DFT results

The reaction O-H* + GeCl4 → O-GeCl3* + HCl on amorphous HfO₂ with 6.7×10¹⁴ OH/cm² (slab cell with a surface area of 1.19 nm²) was studied in HSE06-D3(BJ)//r2SCAN+rVV10 (remark: not checked against measurements; one patch of a glass that a learned potential made), where its reaction energy with the products still adsorbed, referenced to the separated reactants equals -0.99 eV, its reaction energy to the fully separated products, referenced to the separated reactants equals -0.61 eV and its by-product desorption energy equals 0.39 eV.